When the (0001) face of germanium (Ge) (P6₃/mmc, no. 194) (7.4 Å film) is calculated with LDA (VWN), the DOS within ~0.2 eV of E_F is 0.485 states/eV per atom.
When Pt₃Ge (C2/m, no. 12) is calculated with PBEsol (remark: doubtful), the DOS within ~0.2 eV of E_F is 0.233 states/eV per atom.
We ran LDA on L11 PtPd and found that its DOS within ~0.2 eV of E_F is 1.840 states/eV per atom and its mean carrier speed at the Fermi energy is 3.490 10⁵ m/s.
We ran r2SCAN on a MnP-type chromium(III) phosphide(100) slab (10.6 Å film) (remark: doubtful) and found that its DOS within ~0.2 eV of E_F is 0.872 states/eV per atom.
We ran PBEsol on the (010) surface of Cu3Al (P21/m) (4.0 Å film) (remark: doubtful) and found that its DOS within ~0.2 eV of E_F is 0.392 states/eV per atom.
We ran PBEsol on CeAsS (P4/nmm, no. 129) and found that its DOS within ~0.2 eV of E_F is 1.796 states/eV per atom, its spin polarisation in the vicinity of the Fermi level is 80.97 % and its largest atomic spin magnetic moment is 0.603 Bohr magnetons.
We ran PBEsol on a (101̄0)-cut slab of ditantalum carbide (Ta₂C) (about 8 Å thick) and found that its DOS within ~0.2 eV of E_F is 0.825 states/eV per atom.
We ran PBE+D3(BJ) on HfVS₄ (P2/m, no. 10) and found that its DOS within ~0.2 eV of E_F is 0.461 states/eV per atom, its spin polarisation in the vicinity of the Fermi level is 87.08 % and its largest atomic spin magnetic moment is 1.020 Bohr magnetons.
When the (100) face of copper diselenide (CuSe₂) (Pnnm, no. 58) (15.0 Å film) is calculated with r2SCAN+rVV10, the DOS within ~0.2 eV of E_F is 0.439 states/eV per atom.
When a CoFe(112̄0) slab (R3̄m, no. 166) (5.1 Å film) is calculated with PBE, the DOS within ~0.2 eV of E_F is 1.183 states/eV per atom, the spin polarisation in the vicinity of the Fermi level is -69.37 % and the largest atomic spin magnetic moment is 2.925 Bohr magnetons.
When a MgAl₄(001) slab (C2/m, no. 12) (18.7 Å film) is calculated with PBEsol, the DOS within ~0.2 eV of E_F is 0.429 states/eV per atom.
We ran PBE on brezinaite (Cr3S4) (C2/m) and found that its DOS within ~0.2 eV of E_F is 0.366 states/eV per atom, its spin polarisation in the vicinity of the Fermi level is 16.55 % and its largest atomic spin magnetic moment is 2.913 Bohr magnetons. Experimentally, it has an ordered moment of 2.3 μB (monoclinic, for Cr, neutron diffraction).
We ran r2SCAN on a Ti₄CN(100) slab (Cmmm, no. 65) (14.1 Å film) and found that its DOS within ~0.2 eV of E_F is 0.733 states/eV per atom.
We ran r2SCAN on a CoNiB₂(010) slab (Amm2, no. 38) (5.7 Å film) and found that its DOS within ~0.2 eV of E_F is 0.617 states/eV per atom.
We ran PBEsol on a fcc metallic silver(111) slab (7.0 Å film) and found that its DOS within ~0.2 eV of E_F is 0.302 states/eV per atom.
When a (101̄0)-cut slab of AuZnGa (about 12 Å thick (on the ordered crystal's own axes)) is calculated with WC, the DOS within ~0.2 eV of E_F is 0.365 states/eV per atom.
When rutile-type ruthenia is calculated with PBEsol, the DOS within ~0.2 eV of E_F is 0.573 states/eV per atom.
When a CsCl-type MnRh(110) slab (4.2 Å film) is calculated with PW91, the DOS within ~0.2 eV of E_F is 1.248 states/eV per atom, the spin polarisation in the vicinity of the Fermi level is 51.95 % and the largest atomic spin magnetic moment is 3.840 Bohr magnetons.
When an alpha-elemental bismuth(101̄1) slab (15.1 Å film) is calculated with optB86b-vdW (remark: doubtful), the DOS within ~0.2 eV of E_F is 0.224 states/eV per atom.
We ran PBE on a WGe(001) slab (P2₁3, no. 198) (7.5 Å film) and found that its DOS within ~0.2 eV of E_F is 0.534 states/eV per atom.
When MnFe (Pm-3m) is calculated with LDA, the DOS within ~0.2 eV of E_F is 1.179 states/eV per atom, the mean carrier speed at the Fermi energy is 3.020 10⁵ m/s, the spin polarisation in the vicinity of the Fermi level is 51.90 % and the largest atomic spin magnetic moment is 1.565 Bohr magnetons.
We ran PBE on CsCl-type MgRh (Pm-3m) (remark: doubtful) and found that its DOS within ~0.2 eV of E_F is 0.642 states/eV per atom.
When the (110) surface of TiNi2Al (Fm-3m) (6.3 Å film) is calculated with PBE, the DOS within ~0.2 eV of E_F is 0.639 states/eV per atom.
We ran AM05 on the (101) face of barium manganese arsenide (BaMn₂As₂) (I4/mmm, no. 139) (11.2 Å film) (remark: not the ground state) and found that its DOS within ~0.2 eV of E_F is 0.652 states/eV per atom, its spin polarisation in the vicinity of the Fermi level is -12.83 % and its largest atomic spin magnetic moment is 3.220 Bohr magnetons.